TiN(100)/HfGeO4(001) interface
functional: r2SCAN+rVV10
remark: this method failed a lab check: work of separation
work of separation: 1.23 J/m²

Na(110)/TiSi(001) (FeB structure)
functional: r2SCAN+rVV10
work of separation: 1.06 J/m²
work of adhesion (at most twice the metal's surface energy): 0.53 J/m²
contact angle: 0 degrees
spacing: 2.27 Å

I4/mmm MoSi2(001) on P42/mnm Bi2MgO6(100)
functional: r2SCAN+rVV10
remark: this method failed a lab check: work of separation
work of separation: 4.06 J/m²

Rh(001) on Mg-ended KMgF3(001) (cubic perovskite structure)
functional: r2SCAN+rVV10
remark: this method failed a lab check: a work of adhesion's change between two substrates
work of separation: 0.65 J/m²
work of adhesion (at most twice the metal's surface energy): 0.65 J/m²
contact angle: 142 degrees

BaCO3(001)/rhombohedral MoS2(0001) interface
functional: r2SCAN+rVV10
work of separation: 0.29 J/m²
shortest distance across: 3.18 Å
interface dipole: -0.40 eV

Zr5Al3C(0001)/BaF2(111) interface
functional: r2SCAN+rVV10
remark: this method failed a lab check: work of separation
work of separation: 0.89 J/m²

P-3m1 TiSe2(0001) on P63/mmc Hf(0001)
functional: r2SCAN+rVV10
work of separation: 2.27 J/m²
shortest distance across: 2.61 Å
contact potential: 0.94 eV

Rh(001)/KBr(110) (rock salt structure)
functional: r2SCAN+rVV10
remark: this method failed a lab check: a work of adhesion's change between two substrates
work of separation: 0.72 J/m²
work of adhesion (at most twice the metal's surface energy): 0.72 J/m²
contact angle: 140 degrees